Calculated properties

Formula & Symmetry & Case & Method & Remark & Isotropic ⁶⁹Ga hyperfine coupling a [MHz] & Axial ⁶⁹Ga hyperfine coupling b (A∥ = a + 2b) [MHz] \\
\hline
monoclinic ZrO2 & P21/c & Ga on Zr's site next to Ta on Zr's site, charge -1, spin 1/2, about C1 symmetry, nucleus: Ga with 6 O at 1.92 to 2.23 Å, part of the defect, 3.71 Å from the atom with the most spin & PBEsol on HSE06 geometries & the isotropic part lacks core polarization & 59.3 & 0.57 \\
beta-gallium(III) oxide & - & beryllium atom occupying a gallium lattice site adjacent to a lithium atom occupying a gallium lattice site (Be$_{\mathrm{Ga}}$–Li$_{\mathrm{Ga}}$), charge 0, spin 1/2, on the Ga site with 4 O at a mean 1.84 Å and the Ga site with 4 O at a mean 1.84 Å, about C1 symmetry, nucleus: Ga with 4 O at 1.82 to 1.87 Å, 1.87 Å from the atom with the most spin & DD-PBE0 on HSE06 geometries & the isotropic part lacks core polarization & -74.2 & 1.20 \\
gallium arsenide & - & tungsten at an interstitial site (W$_{\mathrm{i}}$), charge +2, spin 1, about C3v symmetry, nucleus: Ga with 4 As at 2.40 to 2.55 Å and 1 W at 2.56 Å, 2.56 Å from the atom with the most spin & DD-PBE0 on HSE06 geometries & the isotropic part lacks core polarization & -50.2 & -0.35 \\
zinc-blende GaP & F-43m & N on P's site next to interstitial H, charge 0, spin 1/2, about C3v symmetry, nucleus: Ga with 1 H at 2.12 Å and 3 P at 2.33 Å, with the most spin & HSE & the isotropic part lacks core polarization & 1119 & 110 \\
gallium nitride & - & iron atom occupying a gallium lattice site adjacent to a nitrogen self-interstitial (Fe$_{\mathrm{Ga}}$–N$_{\mathrm{i}}$), charge 0, spin 2, about Cs symmetry, nucleus: Ga with 4 N at 1.86 to 1.92 Å, 3.49 Å from the atom with the most spin & DD-PBE0 on HSE06 geometries & the isotropic part lacks core polarization & -16.5 & -2.00 \\
IGZO & P2/m, monoclinic & hafnium atom occupying an indium lattice site adjacent to a lithium atom occupying a zinc lattice site (Hf$_{\mathrm{In}}$–Li$_{\mathrm{Zn}}$), Ga and Zn ordered in rows, charge +1, spin 1/2, on the In site with 6 O at a mean 2.19 Å, about C1 symmetry, nucleus: Ga with 5 O at 1.86 to 2.11 Å, 1.97 Å from the atom with the most spin, the higher in isotropic coupling's size of 2 such & HSE & the isotropic part lacks core polarization & -66.2 & -1.04 \\